DFT results

Task: estimate the r2SCAN result for Ca7Ta8O27 (#160).
Answer: bulk modulus B 150 GPa

Q: What does r2SCAN give for ScMoGa5Ge (#65)?
A: The enthalpy of formation is -0.21 eV atom⁻¹.

Task: estimate the r2SCAN result for the (1 2 1) facet of CaRe2O8 (calcium perrhenate) (#82) (remark: perhaps lowered by a distortion).
Answer: γ_surf 0.29 J/m2

Task: estimate the r2SCAN result for NaRh4Si3 (P4/mmm).
Answer: enthalpy of formation -0.71 eV atom⁻¹